DFT results

r2SCAN predicts that lithium interstitial at the Ga-core 90-degree Shockley partial in GaAs (F-43m) (Burgers vector 1/6⟨112⟩, line along ⟨110⟩, glide plane (111), core structure: glide set, with the double-period reconstruction, one defect per 16.0 Å of line) has a nearest-neighbour distance of Li in the bulk, charge state +1 of 2.50 angstrom and a Lowdin charge of Li, bulk defect in charge state +1 of 0.76 e.
rev-vdW-DF2 predicts that diffusion of the interstitial C in bulk θ-CuAl2 (remark: the same calculation in r2SCAN missed its lab check) has a migration energy of 0.80 eV.